Cd8SeTe7 in R3m, neutral Te vacancy (site 7 of 7), 48-atom cell, from the pure elements by PET-OMat-S (machine-learned potential) → E_f 2.49 eV